Within PET-OMat-S (machine-learned potential), the (11-20) face of C2Nb2Ta in R-3m, No. 166 (t_film = 6.3 Å) is found to have a surface energy of 3.0 J/m2.
Within MACE-MPA-0+D3(BJ) (machine-learned potential), the (110) face of AlHf2Pt2Sb in I-42d, No. 122 (t_film = 6.6 Å) is found to have a surface energy of 2.0 J/m2.
The (0001) face of Au (gold) in R-3m, No. 166 (t_film = 4.8 Å) was studied in PBEsol, where its surface energy equals 1.0 J/m2. As measured, Au (fcc, Fm-3m) has a mean surface energy of 1.4 J/m².
The (101) face of Co2Si2Sm in I4/mmm, No. 139 (t_film = 3.6 Å) was studied in MACE-MPA-0 (machine-learned potential), where its surface energy equals 1.9 J/m2.
Within LDA, the (110) face of AuMgPdZn in F-43m, No. 216 (t_film = 13.3 Å) (remark: doubtful: it includes the strain energy of another functional's geometry) is found to have a surface energy of 1.3 J/m2.
The (0001) face of Ni3Ti-type Pt3Zr (t_film = 6.9 Å) was studied in SG4 (remark: doubtful: it includes the strain energy of another functional's geometry), where its surface energy equals 2.2 J/m2.
Within PBEsol, the (110) face of CoNiPt2 in Pmm2, No. 25 (t_film = 6.5 Å) is found to have a surface energy of 2.0 J/m2.
Within HSE06, the (100) face of Pd2Si2Y in I4/mmm, No. 139 (t_film = 12.3 Å) (remark: doubtful: it includes the strain energy of another functional's geometry) is found to have a surface energy of 1.7 J/m2.